Computed values

Ta<sub>15</sub>NbW<sub>16</sub>O<sub>87</sub>Te [No. 8] by r²SCAN+rVV10 -> density 6.44 g/cm³, energy above competing phases 76 meV/atom, cohesive energy 6.88 eV/atom
LuPO4 [I41/a], interstitial Ag by the study of a defect (r²SCAN, against HSE06's band edges) -> defect's formation energy in mid-gap, under the growth that favours it 7.18 eV, mid-gap cost of interstitial Ag from its element 7.18 eV
OsIr<sub>2</sub>(113) [No. 123] by r²SCAN+rVV10 -> work function 5.5 eV
Na2Tl5Ag3Mg2Hg2S14 [C222], (100) surface by r2SCAN -> ionization energy 5.0 eV
SnGeTeSe [No. 186] by HSE06 -> theoretical band gap 0.2 eV
LiRh<sub>6</sub>In<sub>5</sub> [No. 12], point defect Vac<sub>Li</sub>[0] by r2SCAN -> change of the net moment by a vacancy 0.00 μB
Ca<sub>3</sub>V<sub>17</sub>O<sub>20</sub> [No. 166] by r²SCAN+U -> formation energy -2.3 eV per atom
Zn<sub>15</sub>InGe<sub>15</sub>BiSb<sub>32</sub> [No. 1] by HSEsol -> density 5.71 g/cm³
cubic perovskite SrTaO<sub>3</sub>(310) by r2SCAN -> surface energy 1.2 J/m²
LiTlZn<sub>14</sub>S<sub>16</sub> [No. 156] by r²SCANh -> formation energy -1.0 eV per atom
Cs12Ag5BiCuTa5Te24 [F222] by r2SCAN -> magnetic moment 0.0 μB per atom
Cu<sub>3</sub>Ga<sub>2</sub>W<sub>2</sub>O<sub>12</sub> [No. 201] by r²SCAN+U -> shear modulus 111 GPa, Young's modulus 285 GPa
CoNiZnGa5 [Pmn21], (001) surface, no spin by r²SCAN+rVV10 -> surface energy 1.5 J/m²
CaAl<sub>3</sub>C<sub>2</sub>N(10-10) [No. 194] by r2SCAN -> surface energy 1.4 J/m²
Hf<sub>2</sub>SnO<sub>5</sub> [No. 14] by HSE06 -> formation energy -3.0 eV per atom
Cu<sub>2</sub>TiCl<sub>6</sub> [No. 2] by r²SCAN+rVV10 -> density 3.42 g/cm³, energy above competing phases -6 meV/atom, cohesive energy 3.68 eV/atom
Zn<sub>9</sub>B<sub>2</sub>N<sub>8</sub>(100) [No. 198] by r2SCAN (remark: perhaps lowered by a distortion) -> surface energy 1.1 J/m²
Sr6YAl(BO3)6 [R-3] by HSE06 -> theoretical band gap 6.8 eV
CaSc₂₂TcSe₂₄S₂₄ [P1, No. 1] by r2SCAN -> volume 22 Å³ per atom
Zn<sub>2</sub>Sc<sub>2</sub>O<sub>5</sub>(11-20) [No. 160] by G0W0 from r²SCAN, with the vacuum from r²SCAN -> electron affinity by G0W0 at the most stable face 1.98 eV, ionisation energy by G0W0 at the most stable face 6.66 eV
Mg<sub>4</sub>ZnO<sub>5</sub> [No. 71] by HSE06 -> theoretical least direct gap 5.46 eV, density 4.30 g/cm³, energy above competing phases 24 meV/atom
BeGaAsTe [R3m] by G0W0 with spin-orbit coupling -> theoretical band gap 1.8 eV
CsHf6Te2Se2 [P4mm] by r²SCAN+rVV10 -> mean surface energy of the equilibrium shape 0.62 J/m², share of the equilibrium shape on its main form of face 57 %, flatness of the equilibrium shape 3.01, elongation of the equilibrium shape 1, sphericity of the equilibrium shape 0.75, formation energy of a 5 nm particle -0.736 eV per atom
SrBePF [No. 129] by HSE06 -> volume 16 Å³ per atom